## TiNbC$_{2}$ [R$\bar{3}$m, #166]
r²SCAN results
compression modulus: 286 GPa

## Ni$_{31}$Si$_{12}$ [P321, #150], Ni self-interstitial (Ni$_\text{i}$)
r²SCAN results
remark: with the framework broken
binding energy of a single interstitial Ni atom: -0.16 eV